Relaxed structures from a DFT study of these cases:
- an In dangling bond (backed by two P and one O) with added F near the interface of HfO2 on In-terminated InP(001)
- an In dangling bond (backed by two P and one O) near the interface of HfO2 on In-terminated InP(001)

They can include metastable forms and reference structures, such as a clean host or a free molecule. Learned potentials proposed many of the starting structures, and made any amorphous part.

A periodic cell (FHHf40In48O91P40, charge +2), relaxed in r2SCAN:
221
Lattice="11.8136 0 0 0 11.8136 0 -0.8021 0.7051 27.9106" pbc="T T T"
In 9.154 5.555 0.12
O 1.322 1.591 0.244
In 5.274 9.228 0.178
In 11.669 8.856 0.29
In 8.777 0.388 0.662
In 11.631 3.196 0.726
In 2.763 0.139 1.122
F 10.019 10.476 1.197
P 7.169 4.517 1.49
P 10.102 7.387 1.628
P 4.056 7.549 1.632
P 7.028 10.56 1.581
P 1.417 4.879 1.684
P 4.342 1.925 1.837
P 1.142 10.338 2.005
P 10.121 1.829 2.193
In 8.648 9.096 2.926
In 5.72 6.106 2.987
In 5.706 0.208 3.22
In 2.706 3.341 3.243
In 11.609 6.071 3.233
In 2.748 8.921 3.345
In 11.546 0.119 3.405
In 8.451 3.289 3.359
P 7.156 7.603 4.529
P 1.288 1.715 4.69
P 4.265 4.742 4.673
P 9.99 10.434 4.705
P 4.199 10.541 4.703
P 7.098 1.67 4.78
P 10.053 4.693 4.756
P 1.194 7.542 4.793
In 5.692 9.008 6.122
In 2.709 0.213 6.191
In 11.542 3.134 6.167
In 5.61 3.193 6.197
In 2.737 6.102 6.218
In 8.537 6.177 6.171
In 11.515 9.049 6.217
In 8.599 11.967 6.201
P 1.199 4.633 7.634
P 10.087 1.63 7.66
P 4.149 1.713 7.668
P 7.096 4.656 7.671
P 4.183 7.61 7.673
P 10.037 7.586 7.679
P 7.129 10.479 7.654
P 1.193 10.555 7.654
In 8.582 3.126 9.111
In 2.65 3.183 9.148
In 11.535 6.106 9.141
In 5.644 11.998 9.075
In 5.609 6.108 9.196
In 8.592 9.035 9.205
In 2.649 9.06 9.153
In 11.534 11.979 9.215
P 4.154 10.571 10.548
P 7.11 1.62 10.571
P 1.186 1.723 10.624
P 10.055 4.605 10.565
P 1.154 7.598 10.636
P 4.052 4.68 10.66
P 7.114 7.559 10.661
P 10.106 10.439 10.704
In 5.556 3.093 11.984
In 2.699 12.052 12.038
In -0.238 3.262 12.125
In 8.594 6.017 12.122
In 5.601 9.097 12.052
In 8.558 11.919 12.093
In 2.539 6.146 12.233
In -0.306 8.929 12.331
P 10.024 1.703 13.429
P 7.003 4.532 13.447
P 1.329 10.555 13.512
P 4.175 1.656 13.592
P 4.115 7.719 13.552
P 7.043 10.508 13.591
P 10.015 7.337 13.73
P 0.967 4.788 13.75
In 11.369 11.88 14.719
In 2.84 3.446 14.764
In 5.62 6.129 14.829
In 8.334 2.912 14.864
In 8.404 8.891 15.025
In 2.967 9.385 15.111
In 5.758 12.118 15.14
O 10.187 10.193 15.165
O 3.976 5.083 15.61
In 10.977 6.024 15.842
O 7.237 1.507 15.927
O 9.487 4.341 15.9
O 7.103 7.18 15.884
O 4.46 10.625 16.034
H 2.087 8.938 16.509
O -0.423 7.95 16.743
O 2.482 3.089 16.798
O -0.19 11.837 16.771
O 0.919 5.651 17.143
Hf 10.708 9.882 17.063
O 8.608 9.056 17.158
Hf 3.098 5.124 17.451
O 5.039 1.173 17.565
O 6.969 3.643 17.686
Hf 8.897 4.109 17.806
O 2.964 7.13 17.849
O 6.796 11.26 17.764
O 9.088 2.07 17.916
O 10.224 5.781 17.945
Hf 7.168 7.41 17.884
O -0.06 2.837 17.977
Hf 4.816 10.87 17.98
Hf 7.085 1.539 18.149
Hf 3.369 2.023 18.236
O 5.441 6.319 18.348
Hf 0.947 7.552 18.255
O 5.804 8.821 18.264
O 0.572 9.549 18.346
O 9.726 11.155 18.301
Hf 10.906 1.097 18.399
O 4.362 3.864 18.354
O 2.913 11.792 18.427
Hf 0.036 4.562 18.828
O 7.811 5.614 18.965
Hf 8.083 10.199 19.013
O 2.008 4.878 19.228
Hf 4.221 7.67 19.424
O 8.472 7.994 19.401
Hf 5.95 4.574 19.453
O 3.956 9.776 19.538
O 9.893 4.159 19.622
O 0.429 11.902 19.622
Hf 1.847 10.442 19.688
O 6.276 2.594 19.835
O -0.249 6.865 19.907
O 7.7 12.277 19.883
O 2.116 8.184 19.96
Hf 9.475 6.347 20.052
O 3.048 2.486 20.152
O 10.373 1.5 20.517
O 4.133 5.633 20.498
O 6.78 9.822 20.612
O 9.487 10.142 20.587
O 4.975 12.108 20.634
O 0.278 4.06 20.813
Hf 2.287 4.301 21.184
Hf 10.931 11.476 21.262
Hf 6.735 1.396 21.397
O 4.837 8.007 21.382
O 0.516 9.895 21.354
Hf 4.955 10.225 21.427
Hf 10.21 3.291 21.485
O 6.457 4.981 21.492
O 2.804 11.09 21.499
Hf 3.344 1.256 21.748
O 9.266 5.204 21.748
Hf 0.946 7.791 21.726
O 8.211 2.723 22.063
Hf 8.2 9.879 22.097
O 1.934 2.668 22.321
Hf 4.984 6.14 22.327
O 1.79 5.982 22.37
O 4.974 2.086 22.515
O 8.227 7.948 22.462
O 6.695 11.396 22.593
O 0.413 12.264 22.631
O 9.646 11.212 22.837
O -0.5 7.708 22.96
O 2.271 8.754 22.987
O 3.869 4.527 23.054
Hf 7.813 4.588 23.17
O -0.664 3.392 23.297
Hf 1.6 10.678 23.273
O 4.582 10.201 23.405
O 2.733 0.775 23.765
O 6.497 6.074 23.843
Hf 0.727 2.043 23.929
O 4.005 6.801 24.12
O 8.028 9.813 24.224
O 6.487 3.289 24.305
O 9.054 5.907 24.307
O -0.083 10.008 24.313
Hf 4.548 2.996 24.375
Hf 2.189 5.67 24.408
Hf 8.036 7.72 24.452
O 8.888 3.391 24.648
Hf 6.243 10.846 24.593
O 2.114 3.59 24.685
O 5.978 8.48 24.748
O 10.81 0.895 24.767
O 0.156 5.887 24.818
Hf 3.7 8.811 24.756
Hf 9.849 10.773 24.811
Hf -0.143 8.029 24.935
O 5.266 0.925 24.956
Hf 10.407 4.624 25.132
O 2.431 10.373 25.125
O 1.944 7.593 25.284
O 7.919 11.961 25.306
O 9.762 8.544 25.389
Hf 7.682 2.093 25.569
Hf 5.473 6.569 25.696
Hf 3.407 12.09 25.762
O 1.398 1.201 25.916
O -0.145 3.201 25.926
O 4.904 4.649 25.925
O 4.812 10.429 26.059
O 3.682 2.385 26.369
O 7.327 6.872 26.373
O 4.161 7.807 26.647
Hf -0.664 1.159 26.662
Hf 1.813 3.256 26.671
O 2.199 5.213 26.714
O 10.584 11.042 26.766
O 9.278 1.835 26.995
O 9.815 5.016 27.118
O 0.198 8.226 27.084
O 6.699 2.368 27.293
In 1.993 7.18 27.496
O 3.163 11.589 27.734
In 5.063 3.543 27.772

A periodic cell (FHHf40In48O91P40), relaxed in r2SCAN:
221
Lattice="11.8136 0 0 0 11.8136 0 -0.8021 0.7051 27.9106" pbc="T T T"
In 9.145 5.556 0.141
O 1.307 1.598 0.232
In 5.279 9.254 0.21
In 11.654 8.865 0.304
In 8.768 0.384 0.671
In 11.628 3.205 0.761
In 2.754 0.142 1.135
F 10.016 10.479 1.119
P 7.159 4.52 1.492
P 10.084 7.396 1.635
P 4.051 7.555 1.626
P 7.028 10.565 1.604
P 1.414 4.888 1.691
P 4.331 1.931 1.829
P 1.131 10.345 2.004
P 10.109 1.825 2.192
In 5.703 6.105 2.998
In 8.611 9.071 2.966
In 5.691 0.214 3.235
In 11.6 6.083 3.239
In 2.704 3.349 3.251
In 11.536 0.122 3.417
In 8.448 3.287 3.372
In 2.733 8.926 3.351
P 7.132 7.59 4.551
P 1.28 1.717 4.691
P 4.259 4.742 4.684
P 9.978 10.431 4.705
P 4.187 10.543 4.708
P 7.089 1.672 4.787
P 10.051 4.694 4.759
P 1.186 7.545 4.8
In 5.674 9.014 6.128
In 2.697 0.215 6.192
In 11.532 3.131 6.165
In 5.604 3.191 6.202
In 2.721 6.103 6.219
In 8.541 6.17 6.174
In 11.505 9.05 6.216
In 8.588 11.964 6.2
P 1.187 4.628 7.638
P 10.078 1.627 7.662
P 4.139 1.712 7.673
P 7.093 4.653 7.678
P 4.17 7.606 7.681
P 10.032 7.584 7.686
P 7.12 10.477 7.66
P 1.184 10.554 7.659
In 8.58 3.123 9.103
In 2.634 3.176 9.138
In 11.524 6.101 9.129
In 2.637 9.056 9.144
In 5.634 11.997 9.06
In 5.601 6.103 9.184
In 8.585 9.032 9.192
In 11.526 11.978 9.203
P 4.147 10.568 10.546
P 7.103 1.616 10.569
P 1.172 1.721 10.633
P 10.049 4.601 10.572
P 1.143 7.588 10.641
P 4.041 4.675 10.659
P 7.107 7.551 10.66
P 10.1 10.434 10.703
In 5.546 3.088 11.954
In 5.595 9.09 12.023
In 2.689 12.047 12.016
In -0.245 3.261 12.119
In 8.583 6.011 12.104
In 8.557 11.915 12.064
In 2.527 6.136 12.213
In -0.322 8.913 12.307
P 10.015 1.695 13.432
P 6.993 4.518 13.44
P 4.108 7.716 13.542
P 1.321 10.546 13.506
P 4.166 1.654 13.584
P 7.044 10.495 13.576
P 9.991 7.33 13.736
P 0.959 4.786 13.769
In 2.83 3.438 14.739
In 11.368 11.871 14.702
In 8.318 2.897 14.845
In 5.611 6.124 14.794
In 8.401 8.879 14.994
In 2.962 9.384 15.089
In 5.764 12.106 15.072
O 10.181 10.192 15.168
O 3.976 5.076 15.61
In 10.993 6.005 15.791
O 7.216 1.496 15.932
O 9.485 4.32 15.894
O 7.085 7.162 15.884
O 4.461 10.635 16.021
H 2.128 8.949 16.527
O -0.417 7.938 16.736
O 2.486 3.079 16.792
O -0.2 11.827 16.768
O 0.919 5.639 17.142
Hf 10.696 9.865 17.051
O 8.601 9.047 17.151
Hf 3.093 5.108 17.435
O 5.035 1.165 17.606
O 6.964 3.63 17.691
Hf 8.895 4.098 17.79
O 6.793 11.246 17.773
O 9.088 2.057 17.913
O 10.228 5.768 17.937
O 2.962 7.114 17.851
Hf 7.162 7.401 17.869
O -0.045 2.815 17.982
Hf 4.812 10.865 17.959
Hf 7.081 1.526 18.142
Hf 3.357 2.014 18.238
Hf 0.944 7.543 18.244
O 5.795 8.811 18.255
O 0.565 9.54 18.347
O 9.723 11.139 18.306
Hf 10.904 1.08 18.387
O 4.357 3.856 18.358
O 5.44 6.313 18.36
O 2.901 11.782 18.421
Hf 0.036 4.549 18.816
O 7.811 5.604 18.949
Hf 8.081 10.182 19.01
O 2.006 4.863 19.225
Hf 5.95 4.563 19.447
Hf 4.217 7.665 19.419
O 8.473 7.983 19.394
O 3.956 9.773 19.533
O 9.892 4.142 19.608
O 0.425 11.893 19.623
Hf 1.843 10.431 19.68
O 6.277 2.586 19.841
O -0.249 6.858 19.901
O 7.697 12.268 19.889
Hf 9.478 6.333 20.026
O 2.115 8.178 19.959
O 3.041 2.475 20.155
O 10.369 1.489 20.518
O 4.122 5.621 20.505
O 6.774 9.811 20.612
O 9.482 10.128 20.591
O 4.97 12.104 20.653
O 0.273 4.058 20.807
Hf 2.281 4.296 21.181
Hf 10.927 11.468 21.26
Hf 6.731 1.388 21.396
O 4.83 7.998 21.379
O 0.512 9.886 21.352
Hf 4.949 10.216 21.427
Hf 10.207 3.283 21.476
O 6.455 4.976 21.487
O 2.8 11.08 21.498
O 9.26 5.198 21.73
Hf 0.943 7.782 21.725
Hf 3.339 1.249 21.754
O 8.209 2.716 22.064
Hf 8.192 9.874 22.099
O 1.928 2.663 22.321
Hf 4.979 6.131 22.326
O 1.785 5.973 22.373
O 4.968 2.083 22.52
O 8.214 7.945 22.466
O 6.688 11.384 22.597
O 0.408 12.255 22.63
O 9.638 11.211 22.834
O -0.501 7.701 22.96
O 2.262 8.744 22.991
O 3.869 4.521 23.061
Hf 7.816 4.583 23.165
O 11.142 3.381 23.283
Hf 1.597 10.671 23.272
O 4.578 10.182 23.408
O 2.726 0.761 23.763
O 6.495 6.064 23.84
Hf 0.716 2.042 23.93
O 4.002 6.797 24.118
O 8.026 9.808 24.227
O 6.488 3.28 24.303
O 9.056 5.901 24.296
O -0.088 10.001 24.305
Hf 4.547 2.992 24.383
Hf 2.187 5.663 24.418
Hf 8.033 7.714 24.455
Hf 6.234 10.833 24.598
O 8.888 3.391 24.65
O 2.115 3.582 24.684
O 10.803 0.891 24.764
O 0.149 5.882 24.821
O 5.981 8.472 24.754
Hf 3.694 8.799 24.776
Hf 9.848 10.771 24.809
Hf -0.143 8.026 24.939
O 5.257 0.909 24.955
O 2.424 10.365 25.126
Hf 10.398 4.624 25.153
O 1.939 7.586 25.296
O 7.912 11.954 25.302
O 9.759 8.535 25.382
Hf 7.684 2.087 25.572
Hf 5.473 6.556 25.699
Hf 3.399 12.082 25.767
O 1.395 1.192 25.916
O -0.14 3.187 25.896
O 4.9 4.636 25.923
O 4.803 10.415 26.068
O 3.679 2.377 26.361
O 7.333 6.852 26.368
O 4.163 7.781 26.639
Hf -0.67 1.157 26.665
Hf 1.811 3.245 26.674
O 2.189 5.206 26.702
O 10.599 11.034 26.747
O 9.273 1.83 26.986
O 9.815 5.013 27.125
O 0.182 8.23 27.082
O 6.69 2.357 27.284
In 1.965 7.165 27.526
O 3.157 11.598 27.735
In 5.064 3.543 27.789

A periodic cell (FHHf40In48O91P40, charge +2), relaxed in r2SCAN:
221
Lattice="11.8136 0 0 0 11.8136 0 -0.8021 0.7051 27.9106" pbc="T T T"
O 10.362 0.978 0.136
In 8.586 11.556 0.076
In 9.104 5.632 0.156
In 5.24 9.193 0.178
O 1.647 1.496 0.275
In 11.759 8.825 0.406
In 0.06 3.524 0.552
F 9.982 10.339 1.19
In 2.95 0.108 1.256
P 7.196 4.491 1.451
P 10.481 1.747 1.633
P 7.005 10.41 1.609
P 1.657 4.953 1.721
P 10.179 7.335 1.677
P 4.13 7.513 1.659
P 4.54 1.9 1.869
P 1.275 10.296 2.023
In 8.593 3.017 3.017
In 5.773 6.041 3.028
In 8.712 9.004 2.98
In 2.827 3.271 3.247
In 11.612 0.098 3.293
In 5.812 0.166 3.285
In 11.703 5.994 3.254
In 2.812 8.85 3.403
P 7.226 7.519 4.536
P 1.347 1.655 4.625
P 10.126 4.447 4.562
P 10.076 10.429 4.645
P 7.289 1.619 4.712
P 4.343 4.681 4.691
P 4.293 10.471 4.705
P 1.255 7.467 4.816
In 8.652 5.995 6.049
In 11.614 3.048 6.133
In 5.745 3.118 6.14
In 5.772 8.937 6.135
In 2.798 6.031 6.235
In 11.567 9.012 6.183
In 8.698 11.901 6.2
In 2.765 11.966 6.153
P 4.231 1.658 7.602
P 1.242 4.557 7.613
P 7.192 4.584 7.634
P 10.088 7.481 7.585
P 7.202 10.427 7.639
P 1.25 10.503 7.625
P 10.165 1.573 7.655
P 4.244 7.55 7.669
In 5.693 11.944 9.032
In 2.715 3.108 9.095
In 8.655 3.065 9.088
In -0.238 6.047 9.091
In 5.685 6.038 9.145
In 8.656 8.936 9.135
In 2.696 9.006 9.118
In -0.212 11.918 9.191
P 7.154 1.572 10.544
P 4.191 10.529 10.522
P 1.234 1.678 10.606
P 4.105 4.626 10.616
P 10.1 4.564 10.556
P 1.187 7.544 10.605
P 7.165 7.497 10.633
P 10.148 10.368 10.66
In 5.601 3.052 11.93
In 5.635 9.039 11.983
In 8.611 11.865 12.023
In 2.727 11.999 12
In -0.192 3.217 12.092
In 8.622 5.958 12.091
In 2.578 6.09 12.167
In -0.277 8.868 12.273
P 10.045 1.661 13.414
P 7.025 4.485 13.448
P 4.14 7.683 13.518
P 1.331 10.516 13.498
P 7.081 10.454 13.536
P 4.201 1.627 13.555
P 0.995 4.765 13.732
P 10.003 7.313 13.726
In 2.859 3.412 14.692
In 11.373 11.829 14.702
In 8.352 2.857 14.844
In 5.629 6.094 14.79
In 8.39 8.843 14.99
In 5.804 12.072 15.002
In 2.976 9.349 15.058
O 10.148 10.182 15.192
O 3.972 5.069 15.606
In 10.977 5.995 15.76
O 7.199 1.483 15.945
O 9.501 4.304 15.922
O 7.065 7.17 15.91
O 4.466 10.641 15.998
H 2.156 8.962 16.528
O 2.444 3.077 16.755
O -0.472 7.938 16.756
O -0.28 11.841 16.791
O 0.849 5.627 17.143
Hf 10.615 9.856 17.074
O 8.552 9.057 17.183
Hf 3.016 5.088 17.377
O 4.983 1.178 17.655
O 6.919 3.659 17.676
Hf 8.847 4.122 17.796
O 2.901 7.097 17.83
O 6.744 11.257 17.821
O 9.058 2.08 17.929
Hf 7.14 7.448 17.887
Hf 4.76 10.885 17.927
O 10.186 5.789 17.99
Hf 7.039 1.543 18.135
O -0.027 2.789 18.059
Hf 3.292 2.03 18.227
Hf 0.894 7.55 18.235
O 4.294 3.879 18.346
O 5.407 6.343 18.349
O 5.776 8.85 18.34
Hf 10.851 1.078 18.39
O 0.52 9.557 18.352
O 9.668 11.132 18.362
O 2.842 11.8 18.441
Hf -0.021 4.546 18.831
O 7.768 5.643 18.944
Hf 8.016 10.232 19.093
O 1.948 4.861 19.219
Hf 5.901 4.574 19.411
Hf 4.158 7.645 19.375
O 8.429 8.038 19.463
O 3.867 9.777 19.505
O 9.829 4.128 19.632
Hf 1.775 10.444 19.674
O 0.364 11.909 19.669
O 6.264 2.623 19.834
O -0.294 6.903 19.938
O 7.672 12.306 19.896
Hf 9.429 6.361 20.014
O 2.061 8.181 19.953
O 3.024 2.484 20.159
O 4.058 5.634 20.502
O 10.338 1.536 20.615
O 9.437 10.243 20.685
O 6.74 9.943 20.8
O 4.987 12.079 20.775
O 0.207 4.13 20.85
Hf 2.236 4.319 21.164
O 4.815 7.988 21.333
Hf 10.896 11.531 21.309
Hf 6.728 1.432 21.417
O 0.441 9.877 21.373
Hf 4.814 10.145 21.369
Hf 10.175 3.347 21.514
O 6.418 5.033 21.479
O 2.746 11.116 21.552
Hf 3.343 1.272 21.747
O 9.223 5.261 21.748
Hf 0.863 7.729 21.683
O 8.188 2.792 22.117
Hf 8.208 10.009 22.23
O 1.836 2.677 22.277
Hf 4.935 6.165 22.3
O 4.967 2.201 22.421
O 1.703 5.98 22.371
O 8.224 8.077 22.571
O 0.468 12.241 22.732
O 2.334 8.725 22.883
O 6.97 11.707 22.871
O 3.747 4.576 23.04
O -0.477 7.757 23.036
O 9.759 11.221 22.985
Hf 7.742 4.643 23.146
Hf 1.454 10.501 23.221
O 11.074 3.383 23.423
O 4.724 10.226 23.364
O 6.454 6.139 23.834
O 3.034 1.238 23.87
Hf 0.74 2.062 23.911
O 3.983 6.834 24.102
Hf 4.328 3.012 24.242
O 6.309 3.387 24.175
O 9.006 5.905 24.326
Hf 2.123 5.735 24.42
O 8.076 9.903 24.383
Hf 8.029 7.765 24.526
O -0.082 9.975 24.463
Hf 6.264 10.802 24.636
O 1.99 3.645 24.705
Hf 3.711 8.839 24.718
O 8.728 3.359 24.794
O 5.982 8.548 24.761
O 0.09 5.869 24.882
O 2.516 10.525 24.924
O 5.451 0.96 25.031
O 10.718 1.002 24.985
Hf -0.204 7.957 25.049
Hf 9.915 10.807 24.97
Hf 10.305 4.595 25.164
O 1.907 7.669 25.228
Hf 7.318 2.061 25.315
O 9.732 8.539 25.515
Hf 5.437 6.557 25.682
O 1.37 1.257 25.828
O 7.971 11.934 25.846
Hf 3.473 12.15 25.769
O 4.881 4.668 25.945
O 4.791 10.465 26.052
O -0.267 3.34 26.34
O 3.697 2.402 26.365
O 7.264 6.91 26.387
O 4.124 7.858 26.591
Hf 1.871 3.306 26.716
O 2.225 5.276 26.659
Hf -0.477 1.162 26.832
O 10.703 11.065 26.888
O 9.758 5.178 27.09
O 0.239 8.197 27.135
O 6.857 2.381 27.185
In 2.045 7.194 27.564
O 3.15 11.583 27.679
In 5.171 3.539 27.757

A periodic cell (FHHf40In48O91P40, charge +1, net moment 1 μB), relaxed in r2SCAN:
221
Lattice="11.8136 0 0 0 11.8136 0 -0.8021 0.7051 27.9106" pbc="T T T"
In 9.157 5.552 0.133
O 1.322 1.592 0.24
In 5.284 9.239 0.198
In 11.668 8.858 0.3
In 8.78 0.382 0.669
In 11.637 3.198 0.748
In 2.766 0.139 1.132
F 10.025 10.474 1.158
P 7.172 4.514 1.495
P 10.1 7.388 1.635
P 4.061 7.549 1.632
P 7.036 10.559 1.597
P 1.424 4.88 1.691
P 4.345 1.924 1.837
P 1.145 10.338 2.007
P 10.123 1.823 2.196
In 8.636 9.078 2.949
In 5.72 6.103 2.994
In 5.707 0.208 3.23
In 2.713 3.342 3.249
In 11.613 6.074 3.237
In 11.549 0.116 3.413
In 8.458 3.284 3.368
In 2.749 8.921 3.35
P 7.152 7.592 4.544
P 1.293 1.712 4.694
P 4.271 4.738 4.681
P 9.993 10.428 4.707
P 4.202 10.538 4.71
P 7.102 1.667 4.787
P 10.062 4.69 4.761
P 1.199 7.54 4.799
In 5.692 9.007 6.128
In 2.712 0.211 6.195
In 11.546 3.129 6.168
In 5.616 3.188 6.202
In 2.738 6.099 6.22
In 8.549 6.17 6.176
In 11.519 9.046 6.219
In 8.603 11.961 6.203
P 1.203 4.627 7.638
P 10.092 1.624 7.664
P 4.154 1.708 7.673
P 7.104 4.65 7.678
P 4.186 7.603 7.68
P 10.044 7.581 7.685
P 7.135 10.473 7.66
P 1.198 10.55 7.659
In 8.59 3.12 9.11
In 2.652 3.176 9.146
In 11.539 6.099 9.138
In 5.648 11.993 9.071
In 5.614 6.101 9.193
In 8.598 9.029 9.203
In 2.652 9.053 9.152
In 11.539 11.974 9.212
P 7.116 1.613 10.573
P 1.189 1.718 10.631
P 10.062 4.598 10.571
P 1.159 7.589 10.642
P 4.16 10.564 10.55
P 4.056 4.674 10.663
P 7.12 7.551 10.663
P 10.113 10.432 10.706
In 5.56 3.086 11.972
In 5.606 9.087 12.043
In 2.704 12.045 12.03
In -0.231 3.257 12.126
In 8.598 6.009 12.116
In 8.567 11.913 12.082
In 2.543 6.137 12.229
In -0.303 8.917 12.323
P 10.029 1.695 13.433
P 7.008 4.521 13.445
P 1.334 10.547 13.512
P 4.18 1.65 13.59
P 4.12 7.713 13.554
P 7.053 10.496 13.586
P 10.012 7.33 13.736
P 0.973 4.783 13.763
In 11.378 11.872 14.714
In 2.845 3.437 14.755
In 5.626 6.122 14.815
In 8.334 2.9 14.857
In 8.412 8.88 15.013
In 2.971 9.38 15.106
In 5.77 12.106 15.107
O 10.193 10.189 15.169
O 3.988 5.073 15.614
In 10.991 6.012 15.821
O 7.233 1.498 15.931
O 9.493 4.327 15.899
O 7.105 7.166 15.887
O 4.467 10.627 16.031
H 2.112 8.944 16.524
O -0.414 7.941 16.743
O 2.491 3.081 16.797
O -0.187 11.83 16.773
O 0.926 5.643 17.144
Hf 10.709 9.871 17.061
O 8.612 9.049 17.157
Hf 3.102 5.114 17.445
O 5.044 1.167 17.59
O 6.973 3.634 17.691
Hf 8.902 4.101 17.801
O 6.802 11.251 17.771
O 9.094 2.061 17.917
O 10.232 5.771 17.942
O 2.97 7.12 17.851
Hf 7.172 7.403 17.88
O -0.046 2.824 17.982
Hf 4.821 10.866 17.973
Hf 7.089 1.53 18.148
Hf 3.37 2.017 18.241
Hf 0.953 7.545 18.252
O 5.807 8.814 18.262
O 0.575 9.542 18.35
O 9.731 11.145 18.305
Hf 10.912 1.087 18.396
O 4.366 3.858 18.359
O 5.448 6.314 18.357
O 2.914 11.785 18.428
Hf 0.043 4.554 18.825
O 7.818 5.606 18.96
Hf 8.088 10.189 19.014
O 2.014 4.868 19.228
Hf 4.226 7.665 19.424
O 8.479 7.986 19.4
Hf 5.957 4.566 19.452
O 3.963 9.772 19.538
O 9.899 4.149 19.618
O 0.433 11.895 19.624
Hf 1.851 10.434 19.687
O 6.284 2.588 19.841
O -0.242 6.858 19.905
O 7.705 12.27 19.889
Hf 9.483 6.337 20.042
O 2.123 8.178 19.962
O 3.052 2.479 20.156
O 10.378 1.492 20.52
O 4.135 5.625 20.504
O 6.783 9.814 20.614
O 9.491 10.133 20.592
O 4.979 12.103 20.646
O 0.282 4.057 20.813
Hf 2.291 4.296 21.186
Hf 10.936 11.47 21.263
Hf 6.74 1.389 21.399
O 4.84 8.001 21.383
O 0.521 9.888 21.356
Hf 4.958 10.218 21.43
Hf 10.215 3.285 21.483
O 6.463 4.976 21.492
O 2.809 11.082 21.502
O 9.269 5.199 21.742
Hf 0.952 7.784 21.729
Hf 3.348 1.25 21.754
O 8.216 2.717 22.066
Hf 8.203 9.874 22.101
O 1.938 2.664 22.324
Hf 4.989 6.133 22.329
O 1.795 5.975 22.374
O 4.978 2.081 22.52
O 8.226 7.944 22.467
O 6.698 11.388 22.598
O 0.417 12.257 22.633
O 9.649 11.209 22.838
O -0.493 7.702 22.963
O 2.274 8.747 22.992
O 3.876 4.521 23.059
Hf 7.821 4.583 23.171
O -0.661 3.384 23.292
Hf 1.605 10.672 23.276
O 4.587 10.189 23.41
O 2.737 0.766 23.767
O 6.502 6.066 23.844
Hf 0.728 2.04 23.932
O 4.01 6.796 24.122
O 8.034 9.808 24.228
O 6.494 3.281 24.307
O 9.061 5.901 24.304
O -0.079 10.002 24.311
Hf 4.553 2.992 24.382
Hf 2.195 5.664 24.416
Hf 8.041 7.715 24.456
Hf 6.245 10.837 24.598
O 8.895 3.388 24.652
O 2.122 3.583 24.687
O 10.813 0.891 24.768
O 0.159 5.882 24.822
O 5.986 8.474 24.754
Hf 3.704 8.802 24.769
Hf 9.855 10.769 24.813
Hf -0.136 8.025 24.94
O 5.269 0.914 24.959
Hf 10.409 4.621 25.146
O 2.435 10.367 25.128
O 1.948 7.588 25.293
O 7.922 11.955 25.307
O 9.767 8.537 25.388
Hf 7.689 2.087 25.573
Hf 5.479 6.56 25.7
Hf 3.41 12.084 25.768
O 1.403 1.194 25.918
O -0.135 3.191 25.912
O 4.909 4.639 25.927
O 4.814 10.42 26.067
O 3.687 2.379 26.368
O 7.337 6.859 26.373
O 4.168 7.791 26.646
Hf -0.66 1.156 26.666
Hf 1.818 3.248 26.675
O 2.2 5.207 26.71
O 10.6 11.035 26.758
O 9.283 1.83 26.993
O 9.823 5.011 27.125
O 0.197 8.225 27.086
O 6.701 2.358 27.291
In 1.987 7.171 27.513
O 3.166 11.592 27.738
In 5.071 3.54 27.784
